We ran DFT-PBEsol on a (10-10) thin film of Sn2Hf6Ge (roughly 13 angstroms thick, using the ordered phase's crystallographic axes, outermost tin atoms replaced by zinc) and found that its work function Φ is 3.81 eV.

When Ge4SeTe2S (Cm) is calculated with B3PW91 (remark: doubtful), the onset energy of strong light absorption (abs. coeff. 10/μm) is 1.525 eV, the reflectivity R(λ = 589 nm) is 64.05 %, the index of refraction at 589 nm is 7.199, the imaginary part of the refractive index at 589 nm is 3.587, the index of refraction at 193 nm is 1.315 and the imaginary part of the refractive index at 193 nm is 2.298.

When the (10-11) surface of RbBS2 (R-3c) (11.2 Å film) is calculated with HISS+SOC, the theoretical minimum direct band gap is 4.003 eV.

When ZnMgSe2 (Pmc21) is calculated with PET-MAD-S 1.6 (machine-learned potential) (remark: without LO-TO splitting), the top zone-centre optical mode is 297 cm^-1.

When a neutral Ga vacancy (V_Ga) (site 3 of 3) in Ga7N3As4 (R3) (42-atom supercell) is calculated with DFT (r2SCAN), the theoretical largest E_g near the Fermi energy is 0.540 eV and the theoretical electronic gap between occupied and empty levels is 0.000 eV.

We ran DFT-PBEsol on WTaO4 (Pmn21) and found that its volume per atom is 11.3 A^3/atom.

We ran DFT (LDA) on a neutral S vacancy (V_S) (next to 2 Nb and 1 Ta) in MoNbTa2S8 (Pmm2) (vs. pure elements, 24 atoms/cell) (remark: doubtful: it includes the strain energy of another functional's geometry) and found that its E_form is 2.96 eV.

When Sn4WMoNb10 (I-42m) is calculated with PET-OMAD-S (machine-learned potential), the volume per atom is 17.8 A^3/atom.